DFT results

We ran PBEsol on Rb₂K₂Al₃GaH₁₆ (space group C2/m) and found that its directional harmonic mean hole mass ⟨1/mh*⟩⁻¹ is 0.644 m_e.